First-principles data

Formula; Symmetry; System; Method; Remark; Magnetic moment [μB/atom]
SrFeN; P4/nmm; -; WC; -; 1.01
WCo2; Immm, orthorhombic; -; rev-vdW-DF2; -; 0.25
VFeF6; R-3, rhombohedral; (0001) in-plane biaxial strain of -2%; r²SCAN; -; 0.38
TiCuZn; P4mm, tetragonal; in the unit cell of TiRhZn; PBEsol; -; 0.10
MnRu2Al; R-3m; -; LDA; -; 0.00
ScTiAu2; Pmma, orthorhombic; -; LDA; -; 0.00
LaCuMnGe2; I-4m2; -; PBEsol+SOC; -; 0.68
Co4N (tetracobalt nitride); Pm-3m, cubic; -; mBEEF; -; 1.31
L12 CrPd3; -; -; rVV10; not the ground state; 0.68
NdHI2; P63/mmc; -; HSE12s; -; 0.75
CaMn2Bi2; I4/mmm, tetragonal; at 0.5 GPa; r²SCAN; -; 0.00
TiNbMo2O6; R3, rhombohedral; -; SOGGA; -; 0.15
Sr2MnSO6; Fm-3m; -; EV93; not the ground state; 0.50
Ni2Co3Pd; P-6m2, hexagonal; (11-20) in-plane biaxial strain of -1%; HSE06; doubtful: the run may have ended in a false, metastable or unconverged electronic or spin state; 1.43
MnIn; P6/mmm; +1% uniaxial strain along [11-20]; MS1; -; 1.84
Ba2TiMnSe6; P-3m1; +0.75% biaxial strain in the (0001) plane; r²SCAN+SOC; not the ground state; 0.30
Na4Ni3Pd3; Cm, monoclinic; -; LDA; -; 0.13
CrIr3; Pm-3m, cubic; (110) in-plane biaxial strain of -0.75%; LDA (VWN); -; 0.28
Ti4MoCu3; P4/mmm; on the lattice of Ti4MoRu3; HSE12s; -; 0.38
RuTiAl; I4mm, tetragonal; applied [110]–[001] shear of +2.25%; vdW-DF2; -; 0.13
wolframite nickel tungstate; -; (001) in-plane biaxial strain of -2%; r²SCAN+rVV10; not the ground state; 0.33
VInAsF6; P3, trigonal; -; mBJ; -; 0.33
CoRhFeGa; Pmmm, orthorhombic; -; r²SCAN; -; 1.24
2H-vanadium diselenide; P6_3/mmc, hexagonal; -; r²SCAN+D3(BJ)+SOC; -; 0.33